First-principles data

Rb2FeO4 [P-3m1, #164]; r²SCAN+U; atomic volume: 19.1 Å³ per atom
RbVO2 [P2_12_12_1, #19]; r²SCAN+U; transport spin polarization for the optimal current direction: 0.0 %
LiMgIrSb [F-43m, #216]; DFT-r2SCAN; density: 8.89 g/cm3; decomposition energy (negative if stable): 74 meV per atom; cohesion energy: 3.73 eV per atom; density of states at the Fermi level: 0.33 per eV per atom
ThSnI6 [P-31c]; DFT-r2SCAN; ΔEf: -1.06 eV per atom